H_i at the SiO2/GaN interface for both polarities of GaN (2.2 Å into GaN from interface 2, N face (000-1) of GaN against SiO2, bonded to 1 N at charge +1 and to 3 Ga at charge -1) was studied in HSE06 (remark: one site in one model; a metastable level; this method missed its lab check; includes rebonding), where its defect level above the GaN VBM for a change of charge from 0 to -1 with atoms frozen in the initial-state geometry equals 2.84 eV, its Franck-Condon shift in the final state of the 0 → -1 charge transition equals 1.15 eV, its defect level above the GaN VBM for a change of charge from -1 to 0 with atoms frozen in the initial-state geometry equals 0.83 eV, its Franck-Condon shift in the final state of the -1 → 0 charge transition equals 0.86 eV and its ΔQ (0/-1) equals 2.3 amu^½ Å. Within HSE06, H_i at the Si3N4/GaN interface for both polarities of GaN (5.4 Å into the GaN from interface 2, the N face, (000-1), of GaN against Si3N4, bonded to 1 Ga + 1 N at charge +1, bonded to 3 Ga at charge -1) (remark: one site in one model; a metastable level; the H stays a proton, with its electrons on the stack's own atoms; this method missed its lab check; includes rebonding) is found to have a defect level above the GaN VBM for a change of charge from -1 to 0 with atoms frozen in the initial-state geometry of 1.10 eV, a Franck-Condon shift in the final state of the -1 → 0 charge transition of 0.86 eV and a ΔQ (0/-1) of 5.6 amu^½ Å. Within HSE06, nitrogen vacancy near the interface of (0001)-oriented GaN with Al2O3 (GaN (000-1) N-face against Al2O3, interface 2, 0.9 Å into GaN, site bonded to 1 Al + 3 Ga) (remark: one site in one model; a metastable level; this method missed its lab check) is found to have a defect level above the GaN VBM for a change of charge from +2 to +1 with atoms frozen in the initial-state geometry of 1.81 eV, a Franck-Condon shift in the final state of the +2 → +1 charge transition of 1.07 eV, a defect level above the GaN VBM for a change of charge from +1 to +2 with atoms frozen in the initial-state geometry of -0.21 eV, a Franck-Condon shift in the final state of the +1 → +2 charge transition of 0.95 eV and a ΔQ (+2/+1) of 3.7 amu^½ Å. Within HSE06, a near-interface V_N in a pseudomorphic Al0.25Ga0.75N/GaN(0001) heterostructure (6.1 Å into Al0.25Ga0.75N from interface 1, the Ga-polarity (0001) surface of GaN adjoining Al0.25Ga0.75N, 1 Al + 3 Ga first neighbours) (remark: one site in one model; this method missed its lab check) is found to have a defect level above the GaN VBM for a change of charge from +1 to 0 with atoms frozen in the initial-state geometry of 3.84 eV, a Franck-Condon shift in the final state of the +1 → 0 charge transition of 0.69 eV, a defect level above the GaN VBM for a change of charge from 0 to +1 with atoms frozen in the initial-state geometry of 2.30 eV, a Franck-Condon shift in the final state of the 0 → +1 charge transition of 0.85 eV and a ΔQ (+1/0) of 3.0 amu^½ Å.